* tetragonal BaSrTa2O6 (P4/mmm, #123): PET-OMat-S (machine-learned potential) (remark: without LO-TO splitting) top optical phonon 643 cm-1